Task: estimate the DFT-PBEsol result for the neutral Sc vacancy (site 1 of 3) in scandium indium nitride (Sc5In2N7) in C2/m (28-atom supercell).
Answer: mean outward shift of the defect site's first shell of neighbours 0.143 Å and largest shift of a host atom 0.149 Å

Q: What does DFT-r2SCAN give for a neutral Al vacancy in InAlPSb in Pmm2 (32-atom cell)?
A: The mean outward shift of the defect site's first shell of neighbours is -0.214 Å and the largest shift of a host atom is 0.474 Å.